{"formula": "non-crystalline InGaZnO4 formed by cooling at 270 kelvin per picosecond", "case": "O atom (bonded to 1 In, 1 Ga and 1 Zn at 1.89 to 2.05 Å), defect-free, quenched sample 4", "xc": "r2SCAN", "remark": "such values missed their lab check; a learned potential made the glass", "quadrupole coupling C_Q of ¹⁷O [MHz]": -4.16, "field-gradient asymmetry η": 0.87}